DFT results

With r²SCAN+rVV10, we obtain for InCd₂LiTe₄ in #121 a crystallographic density Dx of 5.30 g/cm³, an energy relative to competing phases of -1 meV/atom and a cohesive energy per atom of 2.75 eV/atom. Calculations on ScInTe3 in Cmc21 with r²SCANh yield a net magnetization of 0.0 μ_B/atom. Calculations on Zn3In2O6 in P1 with r2SCAN meta-GGA yield a net magnetization of 0.0 μ_B/atom. With r2SCAN meta-GGA, we obtain for CuPt-ordered GaAlAs2 in R3m a net magnetization of 0.0 μ_B/atom. Calculations on CrCsN₂ in #227 with r2SCAN meta-GGA yield a bulk modulus of 113 GPa. With AFQMC on cohesion (with the RPA's size correction), we obtain for dolomite-type SrSn(BO3)2 in R-3 an E_coh (AFQMC) of 6.029 eV/atom and a fraction of the cohesive energy due to electron correlation of 31 %. Calculations on LaCsTe₂ in #166 with r²SCAN+rVV10 yield a formation energy of -1.8 eV/atom. Calculations on GaSr₃N₃ in #176 with HSE06 under pressure (with r²SCAN's cells and pressures) yield a dE_g/d ln V of the lowest direct gap (HSE06) of -1.67 eV. With r²SCAN+U, we obtain for FeP₂O₆ in #15 a site magnetic moment (max.) of 3.48 μB, a net magnetization of 0.00 T and a min(E_non-FM) − EFM of -1 meV per magnetic atom. Calculations on CoNi6Al in P4/mmm with r2SCAN meta-GGA yield a net magnetization of 0.7 μ_B/atom. Calculations on MgBe2Te3 in Cmc21 with r2SCAN meta-GGA yield a computed bandgap energy of 2.9 eV. Calculations on LuInO3 in Ibca with r²SCANh yield a computed smallest direct gap of 3.48 eV, a computed Eg (with SOC) of 3.40 eV, a crystallographic density Dx of 8.333 g/cm³ and an energy relative to competing phases of 28 meV/atom. As measured, LuInO3 (P63cm) has a density of 8.3 g/cm³. With r2SCAN meta-GGA, we obtain for CrMnY₂O₆ in #14 a formation energy of -3.1 eV/atom. With diffusion Monte Carlo on cohesion (with LDA's fixed nodes, against r²SCAN), we obtain for SrKP in #62 a ΔE_coh (DMC − DFT) of -0.08 eV/atom. With the RPA on formation and cohesion (on r²SCAN's orbitals), we obtain for Hf₂Y₂N₃ in #12 a cohesive energy in the random-phase approximation of 6.66 eV/atom and a RPA-calculated E_form of -1.58 eV/atom. With G0W0 from r²SCAN (with r²SCAN's spin-orbit coupling added), we obtain for Ga₄Y₂Ba₆O₁₅ in #13 a computed minimum direct band gap (G0W0+SOC) of 5.99 eV and a lowest direct bandgap relative to the fundamental bandgap (one-shot GW with spin-orbit interaction) of 0.00 eV. With HSE06+D3, we obtain for AlSbSe₃ in #26 an atomic volume of 25 Å³ per atom. Calculations on PdMgCa in #62 with r²SCAN+rVV10 yield an atomic volume of 22 Å³ per atom. With HSE06 hybrid DFT, we obtain for Ta₂Ba₃O₈ in #166 a Young's modulus E from the HSE06 hybrid functional of 66 GPa, a modulus of elasticity in shear of 24 GPa, a bulk modulus of 71.1 GPa and a minimum shear modulus of 17.0 GPa. Calculations on Ga2GeSe in I-42d with r²SCAN+rVV10 yield a net magnetization of 0.0 μ_B/atom. Calculations on Sr₃As₄ in #43 with diffusion Monte Carlo on cohesion (with LDA's fixed nodes) yield a diffusion Monte Carlo cohesive energy of 3.46 eV/atom. Calculations on the (103) surface plane of GaZr₂ in #140 with r2SCAN meta-GGA yield a surface energy per unit area of 2.0 J m-2. With r2SCAN meta-GGA, we obtain for the (311) surface plane of La₂BaO₄ in #227 a surface energy per unit area of 0.8 J m-2. Calculations on tavorite-type LiVPO₅H with r²SCAN+U+rVV10 yield a site magnetic moment (max.) of 1.56 μB, a net magnetization of 0.27 T and a min(E_non-FM) − EFM of 1 meV per magnetic atom. With derived from DFT (r²SCAN), we obtain for cubic Ca₃N₂ a r2SCAN mean-field band gap underlying one-shot GW of 1.54 eV. With r²SCAN+rVV10, we obtain for the (010) surface of La3SbN2 in Pmmn a surface energy per unit area of 0.9 J m-2. With r2SCAN meta-GGA, we obtain for NiLaAs₂ in #129 an atomic volume of 20 Å³ per atom. With DD-RSH-CAM with spin-orbit coupling, we obtain for Cd₃SiO₅ in #129 a computed DD-RSH-CAM minimum direct gap minus fundamental gap of 0.00 eV. Calculations on the (118) surface plane of Ga₇Ni₂Y₂Ge in #107 (without spin polarization) with r2SCAN meta-GGA yield a surface energy per unit area of 1.1 J m-2. Calculations on the (20-21) surface plane of NiAs-type MnSb in #194 with r2SCAN meta-GGA yield a work function of 4.4 eV. Calculations on cubic antiperovskite Ba₃AsN with r2SCAN meta-GGA yield a formation energy of -0.9 eV/atom. With a thermal average over PBEsol's bands (fitted to HSE06's, with spin-orbit coupling), we obtain for InSiTe₃ in #162 (carriers: electrons) an electron conductivity effective mass (HSE06) of 0.382 m0.